Simulation summary

| Formula | Space group | System | Theory | Result |
|---|---|---|---|---|
| CuGeAsTe | Pca2<sub>1</sub> | temperature: 300 | Boltzmann equation in r2SCAN | mean relative phonon linewidth at 300 K (BTE, r2SCAN) 1.06 %; proportion of κ<sub>L</sub> due to wave-like phonon tunnelling at 300 K (Boltzmann equation, r2SCAN) 1.44 % |
| BiSnSbO<sub>6</sub> | P312 | - | r2SCAN meta-GGA | κ<sub>L</sub> along the highest-κ direction at 300 K (r2SCAN, BTE) 6.51 W/(m K) |